tetragonal Y2Cu3InGa4 (No. 115); vdW-DF3-opt2; electronic density of states near the Fermi level (within about 0.4 eV) 0.371 states/eV per atom
orthorhombic Nb4V3C2N5 (No. 44), Nb-site Ta (site 3 of 4), dopant: Ta, 12.5%; r2SCAN meta-GGA; electronic density of states near the Fermi level (within about 0.4 eV) 0.439 states/eV per atom; spin polarization ratio near the Fermi energy 30.03 %; M_tot per cell 7.337 μB; largest local spin magnetic moment μ_spin 1.709 μB
orthorhombic TiGeO4 (No. 18), Ge-site Sb, substituted fraction x = 1/8; DFT-LDA (remark: doubtful: it includes the strain energy of another functional's geometry); substitutional energy 1.48 eV
monoclinic NbSn2PtTe8 (No. 10); HSE06+D3(BJ); calculated band gap Eg 0.00 eV
Ca2Pt2Sn (Immm), (100) surface, 4.4 Å film; HSE06 hybrid DFT; calculated band gap Eg 0.00 eV
Fe5Ge (P-3m1), neutral Ge vacancy, 36-atom cell; SOGGA; electronic density of states near the Fermi level (within about 0.4 eV) 0.831 states/eV per atom; spin polarization ratio near the Fermi energy -20.93 %; M_tot per cell 69.71 μB; largest local spin magnetic moment μ_spin 2.625 μB
tetragonal SrPbSe2 (110) surface (No. 123), 18.4 Å slab; vdW-DF3-opt2 (remark: doubtful: it includes the strain energy of another functional's geometry); surface energy per unit area 0.31 J/m2
Zr4SnSe10 (C2/m), sheet, 2 layers; HSE06+D3; calculated band gap Eg 0.99 eV